Computed values

According to r2SCAN+rVV10 shifted to the HSE06 gap, Cs2As3 (Fmmm) has an α_direct at λ = 589 nm of 26 per μm.
According to r2SCAN+rVV10 and PBEsol+U, Ba2Cu2USe5 (C2/m) has a static relative permittivity of 15.
At the r²SCAN level, the 197Au Mössbauer spectrum of Ag3Au4Ga (I4/mmm) shows a quadrupole splitting ΔE_Q of Au of -0.72 mm/s, a principal component of the electric field gradient at the gold site of -6.10 ×10²¹ V/m² and a η of the EFG at Au of 0.86.
At the r2SCAN + SOC level, BaSrCu2S2F2 (P4mm) shows a thermopower S (undoped, a direction, 900 K) of -612 uV/K and a thermopower S (undoped, c direction, 900 K) of -1250 uV/K.
According to r2SCAN+rVV10 with HSE06 band edges, a BaTiO3(100) [Amm2]/MgSe(100) [Fm-3m] stack has a valence band discontinuity ΔE_v (positive if higher in BaTiO3) of -1.79 eV and a conduction band discontinuity ΔE_c (positive if higher in BaTiO3) of -0.81 eV.
According to HSE06 + SOC, ZrCuSiP (P4/nmm) has a Seebeck coefficient at zero doping and T = 300 K of -4 uV/K.
According to r²SCAN, Au2Sb3 (R-3m) has a principal component of the electric field gradient at the gold site of 3.39 ×10²¹ V/m², a η of the EFG at Au of 0.00, a magnitude of C_Q(Au) of 44.9 MHz and a highest pure quadrupole resonance frequency of gold of 22.4 MHz.
According to r2SCAN+rVV10 shifted to the HSE06 gap, Cs2USe3 (C2/m) has a calculated absorption onset energy minus bandgap of 0.01 eV.
At the r2SCAN + SOC level, NiRh4CuIn2 (P4/mmm) shows a Rh orbital moment for magnetization along the c axis of 0.025 Bohr magnetons, a μ_orb of Ni (spins ∥ [110]) of 0.094 Bohr magnetons and a μ_orb of Rh (spins ∥ [110]) of 0.028 Bohr magnetons.
According to r2SCAN + SOC, FeCoAl2 (Pmma) has a Co orbital moment for magnetization along the b axis of 0.026 Bohr magnetons, a Fe orbital moment for magnetization along the a axis of 0.055 Bohr magnetons and a Co orbital moment for magnetization along the a axis of 0.029 Bohr magnetons.
According to r2SCAN + SOC, Bi2In2Se5 (P-3m1) (remark: The undoped crystal's own electrons and holes change the coefficient by 10 μV/K or more up to 10²⁰ per cm³ at 300 K, up to 10²¹ at 600 K and up to 10²¹ at 900 K, and the second set's often at heavier doping and lower temperature too. Those values, of which some even have their sign reversed, hang on the overlap, and on giving electrons and holes the same relaxation time. r2SCAN can close a real gap. HSE06 gives these bands no gap) has an intrinsic thermopower at 300 K with a scattering rate proportional to the density of states of 8 uV/K.
At the r²SCAN level, Gd2Ir2Cu (Immm) shows a magnitude of C_Q(Ir) of 677 MHz and a highest pure quadrupole resonance frequency of iridium of 377 MHz.